DFT results

Formula & Space group & System & Functional & Result & observed \\
\hline
LaLuO3 & R-3 & - & DFT (r2SCAN) & computed minimum direct band gap 4.662 eV & LaLuO3 (perovskite, Pnma): optical gap 5.6 eV \\
HfNiS$_{4}$Zr & Cm, #8 & -1% equibiaxial strain in (001) & HISS & computed minimum direct band gap 1.132 eV; elastic strain energy 2.086 meV per atom; average in-plane stress (tensile positive) -1.795 GPa & - \\